tetragonal intermetallic Y2Zn4Ga3Al [P-4m2] by r²SCAN -> shear modulus 56.1 GPa, Young's modulus 139 GPa, Poisson ratio 0.24, density 6.26 g/cm³, hydrostatic bulk modulus 88.2 GPa, universal anisotropy index 0.09
tetragonal Mg14CdZnO16 (magnesium cadmium zinc oxide) [P4/mmm] by r²SCAN -> shear modulus 119 GPa, Young's modulus 289 GPa, Poisson ratio 0.21, density 4.17 g/cm³, hydrostatic bulk modulus 166 GPa, universal anisotropy index 0.17
tetragonal LaNiRhSb2 (lanthanum nickel rhodium antimonide) [P4/nmm] by r²SCAN -> shear modulus 46.0 GPa, Young's modulus 121 GPa, Poisson ratio 0.32, density 8.65 g/cm³, hydrostatic bulk modulus 111 GPa, universal anisotropy index 0.12
cubic intermetallic LiMgPdSn [F-43m] by r²SCAN -> shear modulus 40.8 GPa, Young's modulus 105 GPa, Poisson ratio 0.29, density 6.32 g/cm³, hydrostatic bulk modulus 82.8 GPa, universal anisotropy index 2.4